Simulation summary

Calculations on the (010) surface of Ca₂PbO₄ (calcium plumbate) (space group Pbam) (5.0 Å film) with PET-OMAD-S (machine-learned potential) yield a surface energy of 1.12 J m-2.
With r²SCAN, we obtain for a B20 manganese monosilicide(001) slab (4.5 Å film) (remark: doubtful: it includes the strain energy of another functional's geometry) a surface energy of 1.72 J m-2.
With GGA-PBEsol, we obtain for a cristobalite-type germania(001) slab (space group P4₁2₁2) (5.4 Å film) a surface energy of 1.62 J m-2.
Calculations on the (100) surface of Pb5S4Se (space group C2/m) (18.5 Å film) with PW91 (remark: doubtful: it includes the strain energy of another functional's geometry) yield a surface energy of 0.39 J m-2.
With GGA-PBE, we obtain for a TiSiC₂(101̄0) slab (space group P6₃mc) (11.2 Å film) (remark: doubtful: it includes the strain energy of another functional's geometry) a surface energy of 1.89 J m-2.
Calculations on a Ga₂AlP₃(100) slab (space group I4̄m2) (3.9 Å film) with PET-OMAD-S (machine-learned potential) yield a surface energy of 0.77 J m-2.
Calculations on the (010) surface of Si₂C (disilicon carbide) (space group C222₁) (7.3 Å film) with GGA-PBE (remark: doubtful: the cells may differ in a second way, such as a distortion that only some of them made, so their differences needn't come from the stated change) yield a surface energy of 1.38 J m-2.
Calculations on the (100) surface of WAs₂ (tungsten diarsenide) (space group C2/m) (4.0 Å film) with r²SCAN (remark: doubtful: it includes the strain energy of another functional's geometry) yield a surface energy of 1.25 J m-2.
With DFT-LDA, we obtain for a WRu₃(0001) slab (space group P6₃/mmc) (4.3 Å film) (remark: doubtful: it includes the strain energy of another functional's geometry) a surface energy of 3.09 J m-2.
Calculations on an ilmenite-type lithium niobate(0001) slab (space group R3̄) (4.7 Å film) with CHGNet 0.3.0+D3(BJ) (machine-learned potential) yield a surface energy of 0.48 J m-2.
With PW91, we obtain for the (110) surface of MgO (magnesium oxide) (space group Fm3̄m) (9.0 Å film) (remark: doubtful: it includes the strain energy of another functional's geometry) a surface energy of 2.14 J m-2. In experiments on MgO (Fm-3m), the mean surface energy is 1.04 J/m² (powder, smoke particles, heat of solution).
With GGA-PBE, we obtain for a wurtzite indium nitride(112̄0) slab (space group P6₃mc) (9.0 Å film) a surface energy of 1.26 J m-2.
Calculations on a Fe₂PtNi(110) slab (space group Pmmm) (8.5 Å film) with PET-OMat-S (machine-learned potential) yield a surface energy of 1.87 J m-2.
Calculations on the (100) surface of ZnO (space group P42/mnm) (5.5 Å film) with WC (remark: doubtful: it includes the strain energy of another functional's geometry) yield a surface energy of 0.85 J m-2.
Calculations on the (001) surface of YNbO₄ (yttrium niobate) (space group P2/c) (5.3 Å film) with MACE-MPA-0+D3(BJ) (machine-learned potential) yield a surface energy of 1.04 J m-2.
Calculations on a NbAl(010) slab (space group Cmmm) (19.3 Å film) with PET-OMat-S (machine-learned potential) yield a surface energy of 1.59 J m-2.
Calculations on a GaAlP₂(112̄0) slab (space group P3m1) (5.8 Å film) with TPSS (remark: doubtful: it includes the strain energy of another functional's geometry) yield a surface energy of 0.79 J m-2.
Calculations on a WTiO₄(001) slab (space group P2/c) (4.9 Å film) with MACE-MPA-0 (machine-learned potential) yield a surface energy of 0.83 J m-2.
With SevenNet-l3i5 (machine-learned potential), we obtain for a MnZnOTe(112̄0) slab (space group P3m1) (5.9 Å film) a surface energy of 0.12 J m-2.
Calculations on a NbWSi₄(100) slab (space group C2/m) (16.0 Å film) with GGA-PBEsol yield a surface energy of 2.37 J m-2.
Calculations on a CoNiSi₂(010) slab (space group Pmc2₁) (17.5 Å film) with DFT-LDA (remark: doubtful: it includes the strain energy of another functional's geometry) yield a surface energy of 3.43 J m-2.
Calculations on a HfTi₂(100) slab (space group C2/m) (15.9 Å film) with MACE-MPA-0 (machine-learned potential) yield a surface energy of 1.96 J m-2.
Calculations on a PtAg₃Cu₄(112̄0) slab (space group R3m) (5.4 Å film) with PET-OMat-S (machine-learned potential) yield a surface energy of 1.23 J m-2.
Calculations on the (111) surface of Ag (silver) (space group Fm3̄m) (14.0 Å film) with GGA-PBE (remark: doubtful: it includes the strain energy of another functional's geometry) yield a surface energy of 0.70 J m-2. Measurements on Ag (Fm-3m) find a mean surface energy of 1.14 J/m².
With DFT-LDA, we obtain for a Ti₃CN₂(100) slab (space group C2/m) (13.5 Å film) (remark: doubtful: it includes the strain energy of another functional's geometry) a surface energy of 3.77 J m-2.
Calculations on a wurtzite cadmium telluride(101̄0) slab (4.0 Å film) with PBE+D3 (remark: doubtful: it includes the strain energy of another functional's geometry) yield a surface energy of 0.36 J m-2.
With PBE+D3(BJ), we obtain for a zinc-blende cadmium sulphide(110) slab (16.5 Å film) (remark: doubtful: it includes the strain energy of another functional's geometry) a surface energy of 0.53 J m-2.
Calculations on an orthorhombic perovskite magnesium metagermanate(001) slab (5.0 Å film) with LAK (remark: doubtful: it includes the strain energy of another functional's geometry) yield a surface energy of 1.41 J m-2.
With GGA-PBEsol, we obtain for a monoclinic tungsten diphosphide(100) slab (11.1 Å film) a surface energy of 1.79 J m-2.
Calculations on a Sr₂HfTiO₆(100) slab (space group I4/m) (8.4 Å film) with GGA-PBEsol yield a surface energy of 1.21 J m-2.
With WC, we obtain for a MgZnO₂(112̄0) slab (space group P3m1) (8.2 Å film) (remark: doubtful: it includes the strain energy of another functional's geometry) a surface energy of 1.37 J m-2.
With MACE-MPA-0 (machine-learned potential), we obtain for the (110) surface of CdO (space group F-43m) (14.2 Å film) a surface energy of 0.71 J m-2. When CdO (Fm-3m) is measured, the mean surface energy is 0.5 J/m² (rough surface enthalpy from heat of dissolution of powder, heat of solution calorimetry).